Compound  Symmetry  Case  Functional  Remark  Result
Cu5Zn4In  P4/mmm  under uniaxial strain of +1.6% in the [110] direction, other dimensions fixed  r²SCAN-L  -  density of electronic states g(E) within roughly 0.2 eV on either side of the Fermi level 0.233 states/eV per atom
Pt3Te2  Cmcm  -  BEEF-vdW  -  density of electronic states g(E) within roughly 0.2 eV on either side of the Fermi level 0.597 states/eV per atom
hcp Zn  P63/mmc  -  PBEsol  -  density of electronic states g(E) within roughly 0.2 eV on either side of the Fermi level 0.181 states/eV per atom; mean Fermi velocity ⟨vF⟩ 14.64 10⁵ m/s
FeCoPb  P63/mmc  -  PBEsol  -  density of electronic states g(E) within roughly 0.2 eV on either side of the Fermi level 1.186 states/eV per atom; spin polarisation of the electronic states near the Fermi level -63.82 %; largest single-site spin moment (m_max) 2.652 μB
VReFe4  F-43m  +2% biaxial strain parallel to (001)  vdW-DF2  -  density of electronic states g(E) within roughly 0.2 eV on either side of the Fermi level 1.668 states/eV per atom; spin polarisation of the electronic states near the Fermi level 2.87 %; largest single-site spin moment (m_max) 1.423 μB
Sc3Pt2In  P4/mmm  -  MN12-SX  -  density of electronic states g(E) within roughly 0.2 eV on either side of the Fermi level 0.375 states/eV per atom
Nb8Fe  Fmmm  P = 4 GPa  HSE06  -  density of electronic states g(E) within roughly 0.2 eV on either side of the Fermi level 0.794 states/eV per atom
Cu3Ga  Fm-3m  -  PBEsol  -  density of electronic states g(E) within roughly 0.2 eV on either side of the Fermi level 0.267 states/eV per atom; mean Fermi velocity ⟨vF⟩ 11.73 10⁵ m/s; elastic stiffness c11 157.2 GPa; elastic stiffness c12 157.4 GPa; elastic stiffness c44 104.5 GPa
MgNdNi2P2  P-3m1  -  r²SCAN  doubtful: it relaxed to a cell whose proportions differ from the given one's by over 8%  density of electronic states g(E) within roughly 0.2 eV on either side of the Fermi level 0.457 states/eV per atom; spin polarisation of the electronic states near the Fermi level 1.07 %; G_Hill 50.84 GPa; VRH Young's modulus 130.6 GPa; elastic stiffness c11 238.7 GPa; elastic stiffness c12 100.0 GPa
LaAuSbBi  Pmm2  -3% uniaxial strain parallel to [001]  PBEsol  -  density of electronic states g(E) within roughly 0.2 eV on either side of the Fermi level 0.374 states/eV per atom; strain-induced change in total energy 3.719 meV/atom; longitudinal stress in uniaxial tension (+) or compression (−) -1.465 GPa
SrPbZrVO6  F-43m  cell parameters taken from SrCaZrVO6  vdW-DF-C09  -  density of electronic states g(E) within roughly 0.2 eV on either side of the Fermi level 0.321 states/eV per atom; spin polarisation of the electronic states near the Fermi level 86.91 %; largest single-site spin moment (m_max) 0.862 μB
Sc4PSe3  I4/mmm  -  PBEsol  -  density of electronic states g(E) within roughly 0.2 eV on either side of the Fermi level 0.429 states/eV per atom; G_Hill 52.61 GPa; VRH Young's modulus 132.7 GPa; elastic stiffness c11 227.8 GPa; elastic stiffness c12 31.30 GPa; elastic stiffness c13 31.61 GPa
Sn2SiPTe2  P-4m2  -  r²SCAN+rVV10  -  density of electronic states g(E) within roughly 0.2 eV on either side of the Fermi level 0.493 states/eV per atom
Co4PtAl5  P4/mmm  -  MS-B86bl  -  density of electronic states g(E) within roughly 0.2 eV on either side of the Fermi level 0.285 states/eV per atom
La6In2N  Fm-3m  -  r²SCAN  -  density of electronic states g(E) within roughly 0.2 eV on either side of the Fermi level 0.741 states/eV per atom
Ti2VS4Te2  P3m1  -  optPBE-vdW  -  density of electronic states g(E) within roughly 0.2 eV on either side of the Fermi level 0.714 states/eV per atom; spin polarisation of the electronic states near the Fermi level 7.08 %; largest single-site spin moment (m_max) 0.813 μB
TiTaNb3  Fmm2  cell parameters taken from TiTaW3  mBEEF  -  density of electronic states g(E) within roughly 0.2 eV on either side of the Fermi level 1.453 states/eV per atom
URhIn  P-62m  +1% biaxial strain parallel to (0001)  r²SCAN  -  density of electronic states g(E) within roughly 0.2 eV on either side of the Fermi level 1.153 states/eV per atom; spin polarisation of the electronic states near the Fermi level 38.21 %; largest single-site spin moment (m_max) 2.264 μB
Ta3VC4  Pm-3m  under uniaxial strain of +1.6% in the [001] direction, other dimensions fixed  r²SCAN  -  density of electronic states g(E) within roughly 0.2 eV on either side of the Fermi level 0.447 states/eV per atom; strain-induced change in total energy 4.816 meV/atom; longitudinal stress in uniaxial tension (+) or compression (−) 9.218 GPa
VPt  Pm-3m  -  GAM  -  density of electronic states g(E) within roughly 0.2 eV on either side of the Fermi level 1.487 states/eV per atom; mean Fermi velocity ⟨vF⟩ 2.711 10⁵ m/s; spin polarisation of the electronic states near the Fermi level 49.48 %; largest single-site spin moment (m_max) 2.057 μB
MgBiF6  R-3m  P = 8 GPa  OFR2  -  density of electronic states g(E) within roughly 0.2 eV on either side of the Fermi level 0.299 states/eV per atom
Au2Ag6P  Immm  -  PBEsol  -  density of electronic states g(E) within roughly 0.2 eV on either side of the Fermi level 0.314 states/eV per atom; G_Hill 28.61 GPa; VRH Young's modulus 79.98 GPa; νH 0.398; aggregate compressional wave velocity VP 3.752 km s⁻¹; polycrystalline transverse sound velocity 1.547 km s⁻¹
YPd5S  P4/mmm  -  r²SCAN  -  density of electronic states g(E) within roughly 0.2 eV on either side of the Fermi level 0.485 states/eV per atom
Ti2Ag5  R-3m  -  r²SCAN  -  density of electronic states g(E) within roughly 0.2 eV on either side of the Fermi level 0.529 states/eV per atom
In6Rh2Pt  P-3m1  on the lattice of Mg6Rh2Pt  SOGGA11  -  density of electronic states g(E) within roughly 0.2 eV on either side of the Fermi level 0.380 states/eV per atom
Ti3PtSi4  Pm  +1.5% uniaxial strain parallel to [001]  rSCAN  -  density of electronic states g(E) within roughly 0.2 eV on either side of the Fermi level 0.557 states/eV per atom
UAgCu4  F-43m  -  PBEsol  not the ground state  density of electronic states g(E) within roughly 0.2 eV on either side of the Fermi level 2.095 states/eV per atom; spin polarisation of the electronic states near the Fermi level 80.00 %; largest single-site spin moment (m_max) 1.444 μB
Hg6Cu  R-3m  -  r²SCAN+SOC  -  density of electronic states g(E) within roughly 0.2 eV on either side of the Fermi level 0.277 states/eV per atom
Sr3C  Cmme  -  r²SCAN+D3(BJ)+SOC  -  density of electronic states g(E) within roughly 0.2 eV on either side of the Fermi level 1.023 states/eV per atom
Ni2CuAl4  R-3m  -  PBEsol  -  density of electronic states g(E) within roughly 0.2 eV on either side of the Fermi level 0.469 states/eV per atom
TiAg2Al4  R-3m  -  vdW-DF-C09  -  density of electronic states g(E) within roughly 0.2 eV on either side of the Fermi level 0.391 states/eV per atom
LaAu3Al2  P6/mmm  -  MS-PBEl  -  density of electronic states g(E) within roughly 0.2 eV on either side of the Fermi level 0.479 states/eV per atom